Calculated properties

formula, system, theory, remark, "average per-bond F–Zn ICOHP of introduced fluorine (coordinated by 3 Zn, at least one exceeding its height by more than 0.6 Å) [eV]", F–Zn bond order ⟨ICOBI⟩ for added F with 3-fold Zn coordination and at least one bonded Zn more than 0.6 Å above it
"reconstructed, F-bearing fluorinated wurtzite ZnO(10-10) surface with 6.0 HF/nm² adsorbed", 1.34 nm² cell, r²SCAN+rVV10, "a rebuilt layer, which a real surface needn't reach; from a provisional projection", -1.04, 0.11